Simulation summary

## caesium dichloroiodide (space group R3̄m, #166)
r2SCAN0 results
mixing energy relative to CsCl₃ and CsI₃ in the R3̄m structure: -199.1 meV per atom